Simulation summary

Crystal; Symmetry; Theory; Density of states within about 0.4 eV of the Fermi level [states/eV per atom]
Pt5Ag3; Cmmm; MN15-L; 0.708